{"compound": "Co1 Na3 O2 (1 0 0)", "space_group": "#136", "system": "9.3 Å slab", "method": "hybrid DFT (HSE06)", "surface energy [J/m2]": 0.5}